{"compound": "V_O in amorphous In-Ga-Zn-O (In:Ga:Zn = 3:1:2 at. ratio)", "system": "mean over O sites bonded to 4 In", "method": "r2SCAN", "remark": "a learned potential made the glass; not checked against measurements", "ΔE relative to the O-site average, q = +2 [eV]": 0.14}
{"compound": "amorphous InGaZnO4", "system": "O atom (bonded to 3 In and 1 Zn; 3.48 Å from the defect) at an O vacancy holding one H (charge -1; as H on metal; the missing O was bonded to 2 In and 1 Zn; nearest metals In at 1.9 Å, Zn at 2.2 Å, In at 2.2 Å, Ga at 3.3 Å and Ga at 3.6 Å)", "method": "HSE06 on r2SCAN geometries", "remark": "such values missed their lab check; a learned potential made the glass; it may ionize in a larger cell; metals trap two of the electrons, and in HSE06 such forms are almost never as stable as charge +1; includes a lasting rearrangement of the glass", "C_Q(¹⁷O) [MHz]": -2.59}
{"compound": "methylated amorphous SiO2 (a model of SiOCH), with 2.8 Si-CH3 and 1.4 OH per nm²", "system": "reaction O-H* + CoCp(CO)2 → O-Co(CO)2* + CpH (CoCp(CO)2 = dicarbonyl(cyclopentadienyl)cobalt), 1.45 nm² cell", "method": "ωB97M-V//r2SCAN+rVV10", "remark": "not checked against measurements; a structure isn't fully relaxed; one patch of a glass that a learned potential made; the slab may have a lower form", "reaction energy from the separated reactants to the separated products [eV]": 1.47, "energy of desorption of the volatile product [eV]": 0.82}
{"compound": "CpH adsorbed on Al-terminated θ-CuAl2(001)", "method": "RPBE//rev-vdW-DF2", "remark": "the same calculation in rev-vdW-DF2 missed its lab check on binding energies", "Gibbs free energy change on adsorption (harmonic) at 200 °C and 10 Pa [eV]": 0.75, "Gibbs free energy change on adsorption (harmonic) at 300 °C and 10 Pa [eV]": 1.02, "Gibbs free energy change on adsorption (harmonic) at 400 °C and 10 Pa [eV]": 1.30}